According to r2SCAN, CsMnBr2Cl2 [R-3] has a density of 3.42 g/cm^3, a decomposition energy ΔE_d (compound minus competing phases) of 43 meV atom⁻¹ and an E_coh of 3.05 eV atom⁻¹.
At the r2SCAN+rVV10 level, CaS2O3·6H2O [P-1] shows a density of 1.98 g/cm^3, a decomposition energy ΔE_d (compound minus competing phases) of 12 meV atom⁻¹ and an E_coh of 3.88 eV atom⁻¹. Experimentally, it has a density of 1.872 g/cm³ (triclinic).